Formula; Symmetry; Method; Mass per unit volume [g/cc]; Energy relative to the most stable decomposition products [meV per atom]; D(EF) [per eV per atom]
WO; Cccm; r²SCAN+U; 11.54; 709; 0.06